{"formula": "Ca3Sc2Ti3O12", "sg": "Ia-3d", "xc": "r2SCAN", "magnetic moment [μB per atom]": 0.00}
{"formula": "CaIn2As2", "sg": "P63/mmc", "xc": "r2SCAN+rVV10", "magnetic moment [μB per atom]": 0.00}
{"formula": "CuGeTeO6", "sg": "C2", "xc": "r2SCAN", "magnetic moment [μB per atom]": 0.00}
{"formula": "TiSi5N8", "sg": "Pm", "xc": "r2SCAN", "magnetic moment [μB per atom]": 0.00}
{"formula": "Ga9Sb7Se9", "sg": "P3", "xc": "r2SCAN+D4", "magnetic moment [μB per atom]": 0.00}
{"formula": "Zr5ZnSn3", "sg": "P63/mcm", "xc": "r2SCAN", "magnetic moment [μB per atom]": 0.00}
{"formula": "CdTe (cadmium telluride)", "sg": "P4/nmm", "xc": "r2SCAN+rVV10", "magnetic moment [μB per atom]": 0.00}
{"formula": "AcAs", "sg": "P63/mmc", "xc": "r2SCAN", "magnetic moment [μB per atom]": 0.00}
{"formula": "LiGe3P3", "sg": "P4/m", "xc": "r2SCAN+rVV10", "magnetic moment [μB per atom]": 0.00}
{"formula": "CsTa2W7Si18C2N34", "sg": "Amm2", "xc": "r2SCAN", "magnetic moment [μB per atom]": 0.00}
{"formula": "KZr4O2N3", "sg": "R-3m", "xc": "r2SCAN", "magnetic moment [μB per atom]": 0.00}
{"formula": "Ba4GeO3", "sg": "P21/m", "xc": "r2SCAN", "magnetic moment [μB per atom]": 0.00}
{"formula": "BaNb2O5", "sg": "Cmmm", "xc": "r2SCAN", "magnetic moment [μB per atom]": 0.00}
{"formula": "LiLaNi", "sg": "Pnma", "xc": "PBEsol", "magnetic moment [μB per atom]": 0.00}
{"formula": "AuHf23O48", "sg": "Imm2", "xc": "r2SCAN", "magnetic moment [μB per atom]": 0.00}
{"formula": "Ir2SnSb", "sg": "P-6m2", "xc": "r2SCAN", "magnetic moment [μB per atom]": 0.00}
{"formula": "Sn2Nb2O7", "sg": "Pc", "xc": "r2SCAN", "magnetic moment [μB per atom]": 0.00}
{"formula": "LiBa2OsO6", "sg": "Fm-3m", "xc": "r2SCAN", "magnetic moment [μB per atom]": 0.10}
{"formula": "Ga2S3 (gallium(III) sulfide)", "sg": "I41/amd", "xc": "r2SCAN", "magnetic moment [μB per atom]": 0.00}
{"formula": "HfRe", "sg": "Pm-3m", "xc": "r2SCAN", "magnetic moment [μB per atom]": 0.00}
{"formula": "Ba2FeTaO6 (barium iron tantalate)", "sg": "Fm-3m", "xc": "HSE06", "magnetic moment [μB per atom]": 0.00}
{"formula": "In2Ti2Ta2N3", "sg": "R-3m", "xc": "r2SCAN", "magnetic moment [μB per atom]": 0.00}
{"formula": "CoAl3Si2O10", "sg": "Pca21", "xc": "r2SCAN", "magnetic moment [μB per atom]": 0.00}
{"formula": "Y3Pd20Si6", "sg": "Fm-3m", "xc": "r2SCAN", "magnetic moment [μB per atom]": 0.00}